Within DFT-r2SCAN, polar orthorhombic (Pca21) Hf0.5Zr0.5O2 with Al on 6.25% of the cation sites and compensating vacancies on 1.56% of the O sites ((001) film, -3% biaxial strain, Hf15Zr15Al2O63 SQS cell, single domain, axis 1 = long axis, axis 3 ∥ P (fluorite reference)) (remark: not checked against measurements) is found to have a C11 of 429 GPa, a C22 of 413 GPa, a C33 of 440 GPa, a C23 of 164 GPa, a C13 of 127 GPa and a C12 of 203 GPa.

An O atom (bonded to 1 In, 1 Ga and 1 Zn; 2.64 Å from the defect) at an O vacancy holding two H (charge 0; as two H on metals; the missing O was bonded to 1 In, 1 Ga and 1 Zn; nearest metals Ga at 2.2 Å, Zn at 2.2 Å, In at 2.3 Å, Zn at 3.3 Å and Zn at 3.5 Å) in amorphous InGaZnO_x (In/Ga/Zn molar ratio 1/3/6) was studied in HSE06 on r2SCAN geometries (remark: such values missed their lab check; a learned potential made the glass), where its nuclear quadrupole coupling constant C_Q of ¹⁷O equals 4.74 MHz.

The reaction C2F3O2* → C2F3O* + O* at a full inhibitor layer of CF3COOH (bound by CF3COOH → C2O2F3* + ½ H2; 6.1 per nm²) on clean (111) surface of copper (lateral cell area: 1.48 nm²) was studied in RPBE//r2SCAN+rVV10 (remark: r2SCAN+rVV10 missed its lab check on layers' densities and losses; other bonds change too; the products may lie far above their lowest places), where its E_rxn, adsorbed final state equals 2.41 eV.

gaseous IrCp(CO)(PF3) (name: carbonyl(cyclopentadienyl)(trifluorophosphine)iridium) was studied in ωB97X-D3(BJ), where its charge on the Ir atom from Hirshfeld population analysis (HPA) equals -0.03 e, its Hirshfeld charge of the cyclopentadienyl ligand equals 0.07 e, its q_Hirshfeld(CO) equals -0.05 e and its Hirshfeld charge q(PF₃) equals 0.01 e.

HF attack on a Ga(OH)2(H2O)-PH2 cluster representing GaP with Ga–P bond rupture in aqueous medium (1 further explicit water, etchant at 1 mol/L, a path on which the metal first binds the new group) was studied in DLPNO-CCSD(T)/CBS//B3LYP-D4 plus ωB97M-V/SMD solvation (remark: this method missed its lab check; in ωB97M-V/SMD it lies below a neighboring minimum, so is no barrier from that side; includes the metal's uptake of water; the metal may hold too few waters), where its free energy at 25 °C of the third activated complex (cleavage of the Ga-P bond) with the separated reactants taken as zero equals -7.6 kJ mol⁻¹.

Within CCSD(T)//ωB97X-D3(BJ), gaseous PtCl2 (name: platinum dichloride) (remark: not checked against measurements) is found to have an IP_vert of 10.64 eV, an adiabatic ionisation potential (AIP) of 10.62 eV, an EA_v of 3.46 eV, an AEA of 3.59 eV and a vertical detachment energy of the anion of 3.74 eV.

The band of the O-H stretch of hydrogen-bonded OH bonded to two Hf (2 modes per cell) at the reacting site before the step O-H* + MoO2Cl2 → O-MoO2Cl* + HCl on hydroxylated (-111) surface of monoclinic HfO2 with 2.3 terminal OH/nm² and 2.3 bridging OH/nm² (lateral cell size 1.3 nm²) was studied in rev-vdW-DF2, where its ⟨d⟩ of the stretching bonds equals 1.012 angstrom.

SiH2Cl2 on amorphous Si2N2O with NH2, OH and NH surface densities of 1.7, 3.4 and 3.4 nm⁻² (not dissociated, surface concentration 0.85E14 cm-2) was studied in RPBE-D3//r2SCAN+rVV10 (remark: not checked against measurements; one small patch, and a learned potential made the glass; the surface is metastable, as it has a lower form), where its binding energy to the surface (negative if bound) equals -0.51 eV.